First-principles data

According to r²SCAN, cubic Ni3Mn4ThO12 (Im-3) has a theoretical energy band gap of 0.00 eV.
At the r²SCAN level, hexagonal Ba2Mn2Sb2O (P6_3/mmc) shows a largest atomic magnetic moment of 3.69 μB, a magnetization of 0.00 T and an energy gain of the FM state over the most stable alternative spin configuration of -100 meV per magnetic atom.
At the an optimally tuned hybrid with spin-orbit coupling level, monoclinic BaCuScSe3 (P2_1/m) shows a theoretical energy band gap of 1.63 eV.
According to GGA-PBEsol, W2FeB2 (P4/mbm) has a magnetization μ_0M (PBEsol) of 0.00 T.
At the r2SCAN+rVV10 level, Y2SnSe5 (P21/m) shows a formation energy per atom of -1.42 eV/atom.
At the GGA-PBE level, cubic V2SiO4 (Fd-3m) shows a density ρ of 4.43 g/cm3 and an energy of cohesion of 5.96 eV/atom.
At the r2SCAN+rVV10 level, Co3O5 (P-1) shows a density ρ of 6.19 g/cm3, an energy relative to competing phases of 27 meV per atom and an energy of cohesion of 4.94 eV/atom.
According to r2SCAN+rVV10, monoclinic KBiGeS4 (P2_1/c) has a magnetic moment of 0.00 μB per atom.
According to HSE, tetragonal BaNiSi2O6 (I4/mmm) has a theoretical energy band gap of 3.88 eV.
According to r²SCAN, tetragonal Ba2Cu2CoO2S2 (I4/mmm) has a formation energy per atom of -1.54 eV/atom.
According to r²SCAN, tetragonal Cs2ClF (P4/mmm) has a theoretical E_g (direct) of 5.19 eV.
According to GGA-PBE, monoclinic BaLu2S2I4 (C2/m) has a density ρ of 5.07 g/cm3, an energy relative to competing phases of 130 meV per atom and an energy of cohesion of 4.05 eV/atom.
At the r²SCAN level, hexagonal Nb2CrB6 (P6/mmm) shows a B_0 of 264 GPa.
According to r²SCAN, trigonal Li5Cu(CN)6 (P31m) has a theoretical energy band gap of 4.12 eV.
According to r²SCAN, orthorhombic LaTaN3 (Pbam) has an average volume per atom of 13.7 Å³/atom.
At the optB86b-vdW level, hexagonal SbCl5 (P6_3/mmc) shows a density ρ of 2.67 g/cm3 and an energy relative to competing phases of 34 meV per atom.
According to r2SCAN+D4, trigonal Si3(NH3)Cl11N (P3) has a density ρ of 1.38 g/cm3 and an energy relative to competing phases of 178 meV per atom.
At the HSE level, orthorhombic CaNbO2N (Pmc2_1) shows a magnetic moment of 0.00 μB per atom.
At the GGA-PBE level, orthorhombic Ba2CdP2 (Cmc2_1) shows an average volume per atom of 30.9 Å³/atom.
According to r2SCAN+D4, HS2O3Cl3 (P1) (no spin) has a formation energy per atom of -0.61 eV/atom.
At the r2SCAN+U+rVV10 level, monoclinic KMnPdBr5 (P2_1/m) shows a density ρ of 4.22 g/cm3 and an energy relative to competing phases of 50 meV per atom.
According to HSE, tetragonal Tl3GaTe4 (I-42m) has a theoretical E_g (direct) of 0.84 eV.
At the r²SCAN level, orthorhombic SrZrO3 (Pnma) shows a density ρ of 5.42 g/cm3, an energy relative to competing phases of -38 meV per atom and an energy of cohesion of 6.79 eV/atom. As measured, it has a density of 5.48 g/cm³.
At the GGA-PBE level, YFe7Al5 (Imm2) shows a formation energy per atom of -0.31 eV/atom.
According to r2SCAN+rVV10, brannerite-type MgV2O6 (C2/m) has a magnetic moment of 0.00 μB per atom.
According to r²SCAN, Li2ZnGeO4 (Pc) has a r2SCAN-calculated ε_inf of 3.09.
At the r²SCAN level, cubic Sr2CdPb (Fm-3m) shows a magnetic moment of 0.00 μB per atom.
According to HSEsol, monoclinic Tl3InCl6 (C2/m) has a formation energy per atom of -1.14 eV/atom.
According to r2SCAN+rVV10, monoclinic CsVCl2F (C2/m) has a theoretical E_g (direct) of 2.42 eV.
According to r²SCAN, HgSeS2 (C2/c) has a first-step O2 uptake by mass of 9.3 %.
At the r2SCAN+U level, orthorhombic CoFeF6 (Imma) shows a largest atomic magnetic moment of 4.08 μB, a magnetization of 0.00 T and an energy gain of the FM state over the most stable alternative spin configuration of -95 meV per magnetic atom.
According to r²SCAN, CaF2-type UN2 has a shear modulus of elasticity of 102 GPa and an E-modulus of 272 GPa.